Within GGA-PBEsol, NiTaP2 (P63/mmc) is found to have a bulk modulus K of 202 GPa. Within HSE, InYO2 (P63/mmc) is found to have a bulk modulus K of 112 GPa. CuAl4 (R-3m) was studied in HSE, where its bulk modulus K equals 92 GPa. Within GGA-PBEsol, K2GaO2F (P-3m1) is found to have a bulk modulus K of 88 GPa. Within GGA-PBEsol, Ba2VS2Se2 (I4/mmm) is found to have a bulk modulus K of 60 GPa. Sc3As2Bi (P-3m1) was studied in GGA-PBEsol, where its bulk modulus K equals 82 GPa. Within r²SCAN, WCuAl2 (P4/mmm) is found to have a bulk modulus K of 175 GPa. Ti2NiPd5 (I4/mmm) was studied in EAM (force field), where its bulk modulus K equals 139 GPa. MgZr2O5 (Cmcm) was studied in rigid-ion Morse (force field), where its bulk modulus K equals 162 GPa. Within GGA-PBEsol, AgAl3As2Se2 (P-4m2) is found to have a bulk modulus K of 66 GPa. CsNa2SbS4 (I-42m) was studied in PET-OMat-S (machine-learned potential), where its bulk modulus K equals 19 GPa. Within GGA-PBEsol, LaGeNO2 (Imma) is found to have a bulk modulus K of 188 GPa.